rhombohedral MoNi2Si3 (#160); r2SCAN meta-GGA; enthalpy of formation: -0.2 eV per atom
La3AuAl3Si2 (P-62m), (10-10) surface, 6.2 Å film; r2SCAN+SOC; DOS within ~0.2 eV of E_F: 0.364 states/eV per atom